Q: What does r²SCAN+rVV10 give for a surface Si atom (bonded to 4 Ni and Si, and to C of the adsorbate; level with the adsorbate-free surface's top heavy atom) beside intact adsorbed CoCp2 on NiSi(010) (clean surface, Pnma indexing, b = shortest axis) (adsorption density 0.89 nm⁻²) (remark: the thin slab distorts; the surface is metastable, as it has a lower form; partly dissociated, with a bond stretched by over 18%; a bond of the surface opens)?
A: The shortest bond length Si-Ni is 2.29 Å, the longest bond length Si-Ni is 2.36 Å, the bond length Si-Si is 2.52 Å and the bond length Si-C (to the adsorbate) is 1.99 Å.